4H-silicon carbide [P6_3mc], defect pair of an Al-on-Si substitution and an interstitial O atom, 4H polytype, charge 0, spin 1/2, on the quasi-cubic site of Si, about Cs symmetry, nucleus: Al with 1 O at 1.86 Å and 4 C at 1.93 to 2.36 Å, part of the defect, 2.36 Å from the atom with the most spin by PBEsol on HSE06 geometries -> ²⁷Al quadrupolar coupling constant 19.8 MHz, spin-up minus spin-down electron count in the atom's Voronoi cell 0.019 electrons
loss of one H atom from adsorbed SiHOCH3 to the surface, forming SiOCH3* and H*, on Si-terminated NbSi2(10-12) by harmonic transition-state theory on optB88-vdW//rev-vdW-DF2 (remark: the same calculation in rev-vdW-DF2 missed its lab check on barriers; the surface itself rearranges) -> log10(k_f/s⁻¹) at 200 °C 11.6, log10(k_f/s⁻¹) at 300 °C 11.9, log10(k_f/s⁻¹) at 400 °C 12.2
bixbyite In2O3 [Ia-3], Ti on In's site next to a vacancy of In, charge -1, spin 1/2, on the In site with 6 O at a mean 2.18 Å and the In site with 6 O at a mean 2.19 Å, about C1 symmetry by PBEsol on HSE06 geometries (remark: this charge is never the stable one) -> net unpaired spin on all indium atoms combined -0.02 electrons, net unpaired spin on all oxygen atoms combined 1.02 electrons, net unpaired spin on all titanium atoms combined 0.00 electrons
interstitial H in amorphous In-Ga-Zn oxide (In:Ga:Zn = 3:2:1), 174-atom sample no. 8 by r2SCAN + transition-state theory (remark: a learned potential made the glass; not checked against measurements) -> proton-to-deuteron diffusion coefficient ratio at 100 °C 1.3, proton-to-deuteron diffusion coefficient ratio at 200 °C 1.4, proton-to-deuteron diffusion coefficient ratio at 300 °C 1.4, proton-to-deuteron diffusion coefficient ratio at 400 °C 1.4
interstitial O in amorphous In-Zn oxide (In:Zn = 1:3), at a site where it rests at charge 0 as a peroxide ion, with O bonded to Zn at 1.98 Å, Zn at 2.04 Å, Zn at 2.42 Å, and O bonded to Zn at 1.98 Å, Zn at 2.04 Å, Fermi level at the conduction band minimum, against ½O2 by HSE06 (relaxed in HSE06) (remark: a learned potential made the glass; not checked against measurements, and a related check on crystals missed; one site in one model) -> E^f (q = 0) 0.65 eV, E^f (q = -1) 0.83 eV, E^f (q = -2) -0.12 eV
PbTiO3 with the perovskite structure, (001) film at +1% biaxial strain, space group Amm2, pseudocubic axes a ≤ b, single domain at 0 K and fixed strain by DFT (LDA) (remark: the same calculation in r2SCAN+rVV10 missed its lab check; the cell is polar, so this may be a frozen ferroelectric's response) -> ⟨ε_s⟩ 256, out-of-plane ε(0) 265, static dielectric constant along a 252, zero-frequency dielectric constant for E ∥ b 252, static dielectric constant along c 265
orthorhombic Pca2_1 HfO2 with Al and Sc on 6.25% and 6.25% of the cation sites and compensating V_O on 3.12% of the O sites, no applied stress, one SQS realization with cell contents Hf28Al2Sc2O62 by DFT-PBEsol (remark: not checked against measurements; uncertain, as one strain is very soft) -> bulk modulus K (VRH) 179 GPa, Hill-averaged shear modulus 66 GPa
the reaction CH2C(O)CCHCHC* + O* → CHC(O)CCHCHC* + OH* on Rh(211) by harmonic transition-state theory on rev-vdW-DF2 (remark: this method missed its lab check on barriers) -> log10(k_f/s⁻¹) at 200 °C, per site at unit coverages 0.4, log10(k_f/s⁻¹) at 300 °C, per site at unit coverages 2.6, log10(k_f/s⁻¹) at 400 °C, per site at unit coverages 4.1, log10 of the reverse rate constant in s⁻¹ at 300 °C, per site at unit coverages 1.3
α-cristobalite SiO2(101) at a coverage of 4.9 Cl nm⁻², reaction BuSH → SBu* + H* (by S-H scission, opening one of the surface's Si-O bonds; BuSH = butanethiol), supercell area of 1.63 nm² by rev-vdW-DF2//r2SCAN+rVV10 (remark: r2SCAN+rVV10 missed its lab check on barriers; a lower path may exist) -> ΔE‡ (from the adsorbed state) 1.94 eV, transition-state energy referenced to the reactants at infinite separation 1.58 eV
dissociation of an isolated RuI4 molecule into RuI3 and I⁻ upon capture of a free electron by r2SCAN-D4//ωB97X-D3(BJ) (remark: not checked against measurements; the double hybrid and the other functionals disagree) -> thermodynamic threshold energy at 0 K -1.15 eV
β-silicon nitride, defect pair of a C-on-Si substitution and a Ti-on-Si substitution, charge -2, C1 symmetry, local vibrational mode: the 2nd highest of 2 found about its light atoms, in a phonon gap by DFT (r2SCAN) (remark: the ground state's spin is unsure; the defect has a further local mode, which wasn't calculated; further local modes may be missing; may lie within the host's longitudinal optical band) -> angle between the c axis and the displacement of the defect C atom 83 °
aqueous [Mn(C2H8N2)(H2O)4]²⁺, octahedral, sextet, ligand bound by 2 amine N; ligand, in any protonation state: ethylenediamine by B3LYP-D4/C-PCM with 12 explicit outer waters (remark: a structure keeps a stray imaginary mode) -> ⟨r(Mn–N_amine)⟩ 2.266 Å, average Mn–OH₂ bond length 2.243 Å, number of solute–outer water hydrogen bonds with the solute as donor 10, no. of H-bonds accepted from outer H₂O 4